r2SCAN+rVV10 gives the band of the C-H stretch of CH2 bonded to C and N (the 2nd highest in wavenumber of 3 such; one mode per cell) at the reacting site after the step O-H* + SiMe3(NC4H8) → O-SiMe2(NC4H8)* + CH4 on hydroxylated α-cristobalite SiO2(101) (single silanols, 4.9 OH/nm²) (1.6 nm² per periodic cell) (remark: such values missed their lab check in r2SCAN+rVV10; the product may have lower forms) a harmonic wavenumber of 3074 cm-1, an anharmonic wavenumber (Morse estimate) of 2944 cm-1 and a harmonic wavenumber with D in place of H of 2273 cm-1.